Simulation summary

Calculations on CaY2Se4 (#74) with r2SCAN yield a unit cell dimension a of 8.293 angstrom, a cell parameter along the b axis of 8.328 angstrom and a c of 11.49 angstrom.

With r2SCAN, we obtain for Ga incorporated on the Ge sublattice (GaGe) (next to 4 Ni, 1 Pd and 4 Pt) in PdPtNi2Ge2 (#99) (site fraction 1/8) a unit cell dimension a of 3.611 angstrom, a c of 6.208 angstrom, an average of the 9 shortest interatomic distances from the doping site of 2.510 angstrom and a volume change per atom of -0.264 %.

Calculations on As incorporated on the Al sublattice (AsAl) (4-fold site) in theta-aluminum(III) oxide (site fraction 1/16) with HSE06 yield a unit cell dimension a of 11.85 angstrom, a cell parameter along the b axis of 2.911 angstrom, a c of 5.763 angstrom, an average of the 4 shortest interatomic distances from the doping site of 1.927 angstrom and a volume change per atom of 2.426 %.

Calculations on Ti incorporated on the Y sublattice (TiY) in YNiIn (#157) (site fraction 1/9) with r2SCAN yield a unit cell dimension a of 7.433 angstrom, a c of 3.681 angstrom, an average of the 11 shortest interatomic distances from the doping site of 2.944 angstrom and a volume change per atom of -2.327 %.

With r2SCAN, we obtain for ZrIrIn5 (#123) a unit cell dimension a of 4.573 angstrom and a c of 7.306 angstrom.

Calculations on Zr incorporated on the U sublattice (ZrU) in Th3P4-type U3Sb4 (site fraction 1/12) with PBEsol yield a unit cell dimension a of 8.926 angstrom, an average of the 8 shortest interatomic distances from the doping site of 3.039 angstrom and a volume change per atom of -0.822 %.

Calculations on Y3Ag4InS8 (#12) with PBEsol yield a unit cell dimension a of 13.83 angstrom, a cell parameter along the b axis of 7.969 angstrom and a c of 8.793 angstrom.

With r2SCAN, we obtain for Fe substituting for Co (site 6 of 6) in Ru3IrCo3 (P3m1) (16.7% Fe) a unit cell dimension a of 2.667 angstrom, a c of 28.93 angstrom, an average of the 12 shortest interatomic distances from the doping site of 2.595 angstrom and a volume change per atom of 0.796 %.

Calculations on Y3AuAl3Si2 (#157) with r2SCAN yield a unit cell dimension a of 6.950 angstrom and a c of 4.250 angstrom.

With PBEsol, we obtain for Ta substituting for Y (11-fold site) in Y6NiSb2 (P-62m) (1 in 18) a unit cell dimension a of 8.159 angstrom, a c of 3.941 angstrom, an average of the 11 shortest interatomic distances from the doping site of 3.291 angstrom and a volume change per atom of -2.572 %.

Calculations on Sb incorporated on the Te sublattice (SbTe) in ScTlTe2 (#166) (site fraction 1/14) with r2SCAN yield a unit cell dimension a of 4.270 angstrom, a c of 23.94 angstrom, an average of the 3 shortest interatomic distances from the doping site of 2.939 angstrom and a volume change per atom of -1.086 %.

With r2SCAN, we obtain for C incorporated on the B sublattice (CB) in Ba3Pt7B2 (#12) (site fraction 1/6) a unit cell dimension a of 10.03 angstrom, a cell parameter along the b axis of 5.725 angstrom, a c of 8.550 angstrom, an average of the 6 shortest interatomic distances from the doping site of 2.632 angstrom and a volume change per atom of 1.703 %.